Calculations on K3AuSe2 [No. 167] with r²SCAN yield a ρ_calc of 3.75 g/cm^3, a formation energy ΔEcp relative to the most competing phases of -57 meV per atom and an atomisation energy per atom of 2.97 eV atom⁻¹.
With r²SCAN, we obtain for Hf5Sn2Te3Se9 [No. 6] a ρ_calc of 6.48 g/cm^3, a formation energy ΔEcp relative to the most competing phases of 51 meV per atom and an atomisation energy per atom of 4.76 eV atom⁻¹.
With r²SCAN, we obtain for Mn3Se4 [No. 227] a ρ_calc of 5.08 g/cm^3, a formation energy ΔEcp relative to the most competing phases of 29 meV per atom, an atomisation energy per atom of 3.63 eV atom⁻¹ and a DOS at EF of 0.39 per eV per atom.
With r2SCAN+rVV10, we obtain for CsLiZn2Br6 [I4/mcm] a ρ_calc of 3.46 g/cm^3 and an atomisation energy per atom of 2.68 eV atom⁻¹.